Calculated properties

DFT (PBEsol) gives VNbTiRu$_{3}$ (space group P4mm, #99) an energy of formation of -0.4 eV per atom.
DFT (PBEsol) predicts that ZrWN$_{2}$ (space group P$\bar{6}$, #174) has an energy of formation of -1.2 eV per atom.
RPA@r2SCAN predicts that 1T-PdS$_{2}$ (space group P$\bar{3}$m1, #164) has an energy of formation of -0.3 eV per atom. Experimentally, PdS2 (Pbca) has a formation enthalpy of -19.4 kcal/mol (298 K).
SCAN+rVV10 predicts that NbIr2Co (space group P4/mmm) has an energy of formation of -0.6 eV per atom.
DFT (PBEsol) gives ordered Sr$_{0.5}$Ca$_{0.5}$Se$_{2}$ (space group Imma, #74) an energy of formation of -1.3 eV per atom.
r2SCAN meta-GGA gives Lu$_{6}$TeO$_{12}$ (space group R$\bar{3}$, #148) an energy of formation of -3.4 eV per atom.
SevenNet-l3i5 (machine-learned potential) gives Ca$_{2}$ZrSnO$_{6}$ (space group Pmm2, #25) an energy of formation of -2.6 eV per atom.
r2SCAN meta-GGA predicts that LaFe$_{2}$Si$_{2}$N (space group Cmmm, #65) (remark: not the ground state; doubtful: it includes the strain energy of another functional's geometry) has an energy of formation of -0.4 eV per atom.
DFT (PBEsol) gives La$_{2}$OsCuSi$_{4}$ (space group Amm2, #38) an energy of formation of -0.7 eV per atom.
RPA@PBEsol predicts that FeCoAl$_{2}$ (space group P4/mmm, #123) (remark: doubtful: it includes the strain energy of another functional's geometry) has an energy of formation of -0.4 eV per atom.
DFT-LDA predicts that C$_{6}$H$_{5}$BrN$_{2}$ (space group P$\bar{1}$, #2) has an energy of formation of -0.1 eV per atom.
DFT-LDA gives HgIn$_{4}$Sb$_{4}$Se (space group R3m, #160) (remark: doubtful: it includes the strain energy of another functional's geometry) an energy of formation of -0.1 eV per atom.
r2SCAN+rVV10 predicts that Mn$_{2}$GeBr$_{6}$ (space group P$\bar{3}$1c, #163) has an energy of formation of -1.2 eV per atom.
HSE06 hybrid DFT gives rocksalt HgSe (initially I4/mmm) (remark: doubtful: it includes the strain energy of another functional's geometry) an energy of formation of -0.1 eV per atom. As measured, HgSe (F-43m) has a formation enthalpy of -10.4 kcal/mol (298 K).
BLYP+D3 gives BaAl$_{2}$SnO$_{6}$ (space group R$\bar{3}$, #148) (remark: doubtful: it includes the strain energy of another functional's geometry) an energy of formation of -2.8 eV per atom.
r2SCAN+rVV10 gives AuPSe$_{2}$ (space group Pm, #6) (remark: doubtful: it includes the strain energy of another functional's geometry) an energy of formation of 0.0 eV per atom.